Calculated properties

With SCAN+rVV10, we obtain for monoclinic MgHgS2(010) surface (space group Cm) (thickness t = 8.2 Å) an ionization potential of 6.34 eV.
With HSE06, we obtain for orthorhombic CdHg3ZnTe5(100) surface (space group Imm2) (thickness t = 9.1 Å) an ionization potential of 5.43 eV.
With r2SCAN, we obtain for monoclinic IrBiO4(001) surface (space group P21/c) (thickness t = 11.0 Å) a work function of 5.30 eV.
With r2SCAN, we obtain for a neutral La vacancy in rhombohedral La6TaO12 (space group R-3) (38-atom supercell, elemental reference states) a formation energy of 14.82 eV.
Calculations on monoclinic CaIrB(100) surface (space group C2/m) (thickness t = 10.5 Å) with PBEsol yield a work function of 4.14 eV.
Calculations on Si incorporated on the In sublattice (site 3 of 3) in monoclinic In3GaAl4As8 (space group Cm) (1/6 substitution) with r2SCAN yield a lattice constant a of 26.81 Å, a lattice constant b of 4.102 Å, a lattice constant c of 7.155 Å, a mean distance from the doped site to its 4 nearest neighbours of 2.436 Å and a change in volume per atom of -1.247 %.
Calculations on Mo incorporated on the vanadium sublattice in trigonal VNbCSn (space group P-3m1) (1/8 substitution) with vdW-DF2 (remark: doubtful: it includes the strain energy of another functional's geometry) yield a substitution energy of 0.70 eV.
With r2SCAN, we obtain for a neutral As-on-In antisite defect (site 1 of 4) in monoclinic In2Al2AsSb3 (space group Cm) (48-atom supercell, elemental reference states) a formation energy of 1.45 eV.
With r2SCAN, we obtain for orthorhombic Bi4O4TeS (space group Cmmm) a mean distance from Te to its 20 nearest neighbours of 3.595 Å.
With optB88-vdW, we obtain for tetragonal TiNb2(101) surface (space group I4/mmm) (thickness t = 12.4 Å) a density of states within about 0.2 eV of the Fermi level of 1.206 states/eV per atom.
With r2SCAN, we obtain for the (0001) surface of TaMo6 (space group R-3m) (6.4 Å film) a mean distance to the nearest neighbour of 2.636 Å, a distance between the film's outermost nuclei of 5.128 Å and a shortest distance between two atoms of 2.564 Å.
Calculations on orthorhombic V3WRu2(010) surface (space group Cmmm) (thickness t = 12.7 Å) with LDA yield a density of states within about 0.2 eV of the Fermi level of 0.884 states/eV per atom.
Calculations on the (100) surface of Mg3SSe2 (space group Immm) (9.5 Å film) with r2SCAN yield an ionization potential of 5.07 eV.
Calculations on Ru incorporated on the Cu sublattice in cuprite (cuprous oxide) (1/16 substitution) with PBEsol (remark: doubtful: the moment doesn't fit the electron count, so bands are partly filled on this k-mesh) yield a net spin moment of the cell of 2.593 μB and a largest spin moment on one atom of 1.105 μB.
With r2SCAN, we obtain for a neutral Al-on-Ni antisite defect (next to 6 Al and 4 Ni) in orthorhombic CaNi5Al7 (space group Imm2) (26-atom host supercell) a mean outward shift of the defect site's first shell of neighbours of 0.059 Å and a largest shift of a host atom of 0.167 Å.
With rev-vdW-DF2, we obtain for Al incorporated on the Sn sublattice (6-fold site) in rhombohedral Sn4SbP2 (space group R-3m) (1/16 substitution) a density of states within about 0.4 eV of the Fermi level of 0.374 states/eV per atom.
Calculations on rhombohedral Hf2ZrN2(11-20) surface (space group R3m) (thickness t = 9.6 Å) with PET-OMat-S (machine-learned potential) yield a surface energy of 1.92 J/m2.
Calculations on monoclinic Cs2NH5(010) surface (space group Cm) (thickness t = 6.6 Å) with sX-LDA yield a computed band gap of 2.92 eV.
Calculations on hexagonal lutetium scandate(11-20) surface (space group P63/mmc) (thickness t = 7.0 Å) with TM (remark: doubtful: it includes the strain energy of another functional's geometry) yield a surface energy of 1.48 J/m2.
With AM05, we obtain for a neutral Al-on-Ni antisite defect in orthorhombic Pt3Ni2CuAl6 (space group Cmmm) (24-atom supercell, elemental reference states) (remark: doubtful: it includes the strain energy of another functional's geometry) a formation energy of 1.42 eV.
With MS-B86bl, we obtain for Re incorporated on the Al sublattice in B2 ruthenium aluminide (1/16 substitution) a density of states within about 0.4 eV of the Fermi level of 0.666 states/eV per atom.
Calculations on Na substituting for Si in Zn2SiO4 (space group I-42d) (1 in 6) with PET-OMat-S (machine-learned potential) yield a substitution energy of 10.41 eV.
With r2SCAN, we obtain for monoclinic Cs4IrO4(010) surface (space group C2/m) (thickness t = 13.3 Å) a mean distance to the nearest neighbour of 2.336 Å, a distance between the film's outermost nuclei of 12.40 Å and a shortest distance between two atoms of 1.882 Å.
Calculations on monoclinic Mg3Pb5S7Se (space group Cm) with r2SCAN yield a lattice constant a of 6.953 Å, a lattice constant b of 4.015 Å and a lattice constant c of 27.08 Å.
Calculations on rhombohedral BaIr(11-20) surface (space group R-3m) (thickness t = 8.7 Å) with HSEsol yield a density of states within about 0.2 eV of the Fermi level of 0.331 states/eV per atom, a spin polarisation near the Fermi level of -20.38 % and a largest spin moment on one atom of 0.545 μB.
Calculations on Mo incorporated on the Fe sublattice in tetragonal ScFeAl5 (space group P4/mmm) (1/4 substitution) with PBEsol yield a substitution energy of 1.77 eV.
With r2SCAN, we obtain for orthorhombic TaNb3Pt12 (space group Fmm2) a density of 18.60 g/cm³, a mean distance to the nearest neighbour of 2.777 Å, a lattice constant a of 9.177 Å, a lattice constant b of 11.14 Å, a lattice constant c of 9.785 Å and a mean distance from Ta to its 12 nearest neighbours of 2.801 Å.
Calculations on orthorhombic Al5P2AsSb2 (space group Imm2) with PBEsol yield a formation energy of -0.32 eV/atom.
Calculations on a neutral S vacancy (5-fold site) in tetragonal Sr4GeS5 (space group I4) (40-atom host supercell) with r2SCAN (remark: doubtful) yield a computed widest gap near the Fermi level of 1.411 eV.
With HSE06, we obtain for vanadium incorporated on the Hf sublattice in rhombohedral Al4Hf2NbC6 (space group R-3m) (1/8 substitution) (remark: doubtful) a substitution energy of 2.29 eV.
With PBEsol, we obtain for orthorhombic Pd6MnCoPt2Ni14 (space group Fmm2) a mean distance from Mn to its 12 nearest neighbours of 2.594 Å.
Calculations on orthorhombic Pt5Cu2Ga (space group Pbam) with PET-OMAD-S (machine-learned potential) (remark: without LO-TO splitting) yield a highest zone-center phonon of 214 cm-1.